DFT results

the gas-phase dissociation Pt(MeCp)Me2⁻ → PtMe2⁻ + MeCp by ωB97M-V//ωB97X-D3(BJ) (remark: not checked against measurements) -> 0 K dissociation energy 2.97 eV
hydroxylated (001)-oriented monoclinic HfO2 surface with 7.6 × 10¹⁴ bridging OH/cm², band of the rock of CH3 bonded to Si (the highest in wavenumber of 3 such; 3 modes per cell) at the reacting site after the step O-H* + SiMe3(NMe2) → O-SiMe3* + HNMe2, computational cell 1.1 nm² in area by r2SCAN+rVV10 (remark: such values missed their lab check in r2SCAN+rVV10; the product may have lower forms) -> lowest harmonic normal-mode frequency within the band 827 cm-1, harmonic wave number of the uppermost mode in the band 857 cm-1
SiF2I2_ads → SiF2I_ads + I_ads on silicon-terminated NbSi2(10-12) by harmonic transition-state theory on optB88-vdW//rev-vdW-DF2 (remark: the same calculation in rev-vdW-DF2 missed its lab check on barriers; the saddle is mainly another motion than the bond's breaking) -> log10 of the rate constant of the forward reaction in s⁻¹ at 200 °C 10.9, log10 of the rate constant of the forward reaction in s⁻¹ at 300 °C 11.2, log10 of the rate constant of the forward reaction in s⁻¹ at 400 °C 11.4, 300 °C reverse rate constant per site at unit coverages, log10(k/s⁻¹) -2.3, log₁₀ of the surface reaction probability per collision from the gas phase at 300 °C -1.0
orthorhombic In4Rh2Hf5 (space group #55), r²SCAN geometry, c < a < b setting by HSE06 + Boltzmann transport with a constant relaxation time (remark: the same calculation in r2SCAN missed its lab check on Hall coefficients for a constant mean free path; the mean Hall coefficient's sign depends on the scattering that is assumed; may not be converged; so anisotropic that a polycrystal's value can lie far from the mean) -> initial slope dρ_H/dB of the ordinary Hall resistivity for B ∥ a at 295 K (negative if electron-like) -0.377 ×10⁻¹⁰ m³/C, low-field ordinary Hall constant at 295 K for a field applied along the b direction (positive if hole-like) -1.46 ×10⁻¹⁰ m³/C, ordinary Hall coefficient R_0 in the low-field limit (T = 295 K, H ∥ c, negative for electrons) 17.4 ×10⁻¹⁰ m³/C, orientationally averaged weak-field ordinary Hall coefficient at 295 K 5.18 ×10⁻¹⁰ m³/C
amorphous form of In2O3, O atom (bonded to 3 In; 3.95 Å from the defect) at an O vacancy (charge +2; the missing O was bonded to 3 In; nearest metals In at 2.1 Å, In at 2.1 Å, In at 2.3 Å, In at 3.5 Å and In at 3.6 Å) by LAK on r2SCAN geometries (remark: such values missed their lab check; a learned potential made the glass; includes a lasting rearrangement of the glass) -> NQCC C_Q for ¹⁷O 4.76 MHz
substitutional F on the O site in the W(001)/orthorhombic Hf0.5Zr0.5O2/W(001) stack, 2.1 Å from the outermost atomic plane of the electrode at interface 1, coordinated by 2 Hf and 1 W, 7.5×10¹³ cm⁻² by LAK (remark: one site in one model; not checked against measurements) -> E_form (E_F = electrode Fermi level, μ referenced to molecular F2 and O2) 0.46 eV
gaseous Ni(MeCp)F, name: fluoro(methylcyclopentadienyl)nickel by ωB97X-D3(BJ) -> Hirshfeld charge on Ni 0.33 e, methylcyclopentadienyl ligand charge (Hirshfeld) 0.03 e, Hirshfeld charge on F -0.35 e, Hirshfeld spin density on Ni 1.51, integrated Hirshfeld spin density on the methylcyclopentadienyl ligand 0.36, Hirshfeld spin density on F 0.13
monoclinic ordered Ga0.125Al0.875N (space group #8), platinum-on-aluminum substitution, ordered alloy, Wyckoff position 2a, coordinated by 4 N at an average distance of 1.90 Å by r2SCAN with HSE06 band edges (remark: such peaks were too low in GaN) -> emission maximum assuming radiative hole capture by a center of charge -1 2.14 eV
Mo(110)-(2×1) with 0.5 ML of O in threefold hollow sites, C atom (in C6H6, which has no bond to the surface; bonded to H and 2 C; one of 6 alike) of reacted Mo(C6H6)2 (split into C6H6Mo (on Mo and O) and C6H6 (with no bond to the surface)), surface coverage 0.89 nm⁻² by PBEsol ΔSCF on r2SCAN+rVV10 geometries (remark: its lab check passed, but had no case like this; other products may be lower; a charge-transfer final state, so the main line may lie higher) -> C 1s core-level binding energy relative to E_F (calibrated against one experimental peak) 284.43 eV
second intermediate in the aqueous cleavage of the W-O bond of WO2(OH)-OWO2OH (a cluster model of WO3) by two HF, 3 further explicit waters, etchant at 1 mol/L, its parts already together, a path on which the metal first binds the new group; at this point: with the bond whole and a new group other than water on the metal by ωB97M-V/SMD//B3LYP-D4 -> bond order (Wiberg) of the W–O linkage to the departing fragment 0.21, intrinsic atomic orbital (IAO) charge on the W center 2.11 e, leaving-oxygen IAO charge -0.82 e, WBI(W–F, new bond) 0.59
In-Ga-O in the amorphous phase (In:Ga at. ratio 1:5), Ga atom (bonded to 5 O; 3.97 Å from the defect) at an O vacancy holding one H (charge -1; as H on metal; the missing O was bonded to 3 Ga; nearest metals Ga at 1.6 Å, In at 1.8 Å, Ga at 2.1 Å, Ga at 3.1 Å and Ga at 3.4 Å) by LAK on r2SCAN geometries (remark: such values missed their lab check; a learned potential made the glass; metals trap two of the electrons, and in HSE06 such forms are almost never as stable as charge +1) -> ⁷¹Ga quadrupole coupling C_Q (eQV_zz/h) 18.2 MHz
GaN, germanium-on-nitrogen substitution, μ_tot(q = +4) = 1 μB, μ_tot(q = +3) = 2 μB, q = +4 in a metastable atomic configuration by DD-r2SCAN (remark: it has rearranged away from the named sites; one charge is never the lowest (negative U); the same atoms are lower as another defect; the spin is unsure; one vibration describes it poorly; such barriers missed their lab check, and real ones can be far lower) -> classical barrier for hole capture at charge state +3 (configuration-coordinate diagram) 0.12 eV
aqueous conversion of [Mn(C3H4N2)(H2O)5]²⁺ (octahedral, sextet, ligand bound by 1 ring N, protonated at ring N) to [Mn(C3H4N2)(H2O)6]²⁺ (pentagonal bipyramidal, sextet, ligand bound by 1 ring N, protonated at ring N), balanced by liquid water; ligand, in any protonation state: imidazole by r2SCAN-D4/SMD//B3LYP-D4 with no outer waters (remark: not checked against measurements) -> ΔG°(25 °C) 12.8 kJ/mol
near-interface O vacancy with H incorporated in an amorphous Al2O3/bixbyite In2O3(001) stack, 2.4 Å deep in bixbyite-phase In2O3, relative to interface 1 by HISS (remark: one site in one model; the passivant doesn't stay bonded at the defect; its depth differs with its charge; not checked against measurements) -> binding energy E_B of H (free-atom reference, ε_F = E_VBM of cubic bixbyite In2O3, positive for exothermic binding) 5.63 eV, E_b vs. free H atom (E_F = E_v + E_g/2 in bixbyite In2O3, > 0 if bound) 3.85 eV
P_Al substitution at the Σ5 (210)[001] STGB in Cu3Au-type Al3Sc, segregant areal density 0.89 nm^-2 by r²SCAN (remark: not checked against measurements) -> segregation energy at the most favorable site relative to the corresponding bulk Al3Sc site, negative if segregating -0.97 eV
Ir (space group Fm-3m), interstitial H at the 1/2⟨110⟩ edge dislocation, Burgers vector 1/2⟨110⟩, line along ⟨112⟩, glide plane (111), one defect per 9.4 Å of line by GGA-PBEsol -> distance between H and its closest neighboring atom in the bulk 1.95 Å, Löwdin atomic charge on H (bulk) -0.09 e
AbA AbA-stacked MoSe2 bilayer at 0° twist, compressed along the stacking direction at 4 GPa, stacking written bottom first, anions in caps by optB86b-vdW (remark: not checked against measurements; sensitive to the choice of valence shells) -> energy (enthalpy) difference with respect to the AbA BcB configuration 214.71 meV per unit cell, interlayer gap Δz between the interfacial atomic planes 3.413 Å
Hf(NMe2)4 adsorbed on a free monolayer of MoS2, adsorbed without dissociation, 0.72/nm² by RPA@PBEsol//r2SCAN+rVV10 (remark: not checked against measurements) -> adsorption energy (negative if bound) -0.44 eV
non-crystalline In–Ga–Zn oxide with [In]:[Ga]:[Zn] = 1:3:6, O atom (bonded to 1 Ga and 2 Zn; 2.92 Å from the defect) at an O vacancy holding one H (charge +1; as H on metal; the missing O was bonded to 1 Ga and 3 Zn; nearest metals Zn at 1.8 Å, Zn at 1.9 Å, Zn at 2.3 Å, Ga at 2.8 Å and Zn at 3.3 Å) by r²SCAN (remark: such values missed their lab check; a learned potential made the glass) -> NQCC C_Q for ¹⁷O 5.08 MHz, asymmetry η_Q of the quadrupole coupling tensor 0.83
cubic Y2O3 (space group #206), yttrium-site vacancy, charge -2, spin 1/2, on the Y site with 6 O at a mean 2.28 Å, about C1 symmetry, nucleus: O with 4 Y at 2.27 to 2.37 Å, 2.76 Å from the atom with the most spin by DD-PBE0 on HSE06 geometries (remark: this charge is never the stable one) -> ¹⁷O A_iso -6.09 MHz, oxygen-17 anisotropic hyperfine constant b, defined by A∥ = a + 2b -6.94 MHz, oxygen-17 quadrupole coupling constant (QCC) -0.53 MHz, site spin magnetisation (Voronoi-cell integration) 0.038 electrons
Ru(0001) surface with a 1/4 ML p(2×2) oxygen adlayer in hcp hollow sites, O atom (bonded to C, and to Ru of the surface; one of 3 alike) of intact adsorbed tricarbonyl(1,3-cyclohexadiene)ruthenium, surface coverage 0.99 nm⁻² by PBEsol ΔSCF on r2SCAN+rVV10 geometries (remark: its lab check passed, but had no case like this) -> O 1s core-level binding energy relative to E_F (calibrated against one experimental peak) 531.23 eV
low-density amorphous InGaZnO4 (5.53 g/cm³), O atom (bonded to 1 Ga and 2 Zn; 3.98 Å from the defect) at an O vacancy holding two H (charge +2; as one H on metal and a hydroxyl; the missing O was bonded to 1 Ga and 2 Zn; nearest metals Ga at 2.1 Å, Zn at 2.2 Å, Zn at 2.5 Å, Zn at 3.3 Å and Ga at 3.9 Å) by LAK on r2SCAN geometries (remark: such values missed their lab check; a learned potential made the glass; the sign means little, as η is near 1) -> NQCC C_Q for ¹⁷O 4.47 MHz
a 5-layer stack of BN in Ab Ca Bc Cb Bc stacking, sites lettered from the bottom, anions in capitals by LDA (remark: not checked against measurements) -> van der Waals gap between the facing atomic planes of layers 1 and 2 from the bottom 3.228 Å, van der Waals gap between the facing atomic planes of layers 2 and 3 from the bottom 3.229 Å, van der Waals gap between the facing atomic planes of layers 3 and 4 from the bottom 3.247 Å, van der Waals gap between the facing atomic planes of layers 4 and 5 from the bottom 3.247 Å
non-crystalline In–Ga–Zn oxide with [In]:[Ga]:[Zn] = 5:1:6, O atom (bonded to 2 In and 2 Zn; 2.77 Å from the defect) at an O vacancy holding one H (charge -1; as H on metal; the missing O was bonded to 2 In and 2 Zn; nearest metals Zn at 1.9 Å, In at 2.1 Å, In at 2.1 Å, Zn at 2.5 Å and In at 3.2 Å) by r²SCAN (remark: such values missed their lab check; a learned potential made the glass; it may ionize in a larger cell; metals trap two of the electrons, and in HSE06 such forms are almost never as stable as charge +1) -> NQCC C_Q for ¹⁷O 1.88 MHz, asymmetry η_Q of the quadrupole coupling tensor 0.62